AlIn3Sb4 (space group P-43m); DFT (PBEsol); maximum zone-centre vibrational frequency of the computational cell: 291.0 cm⁻¹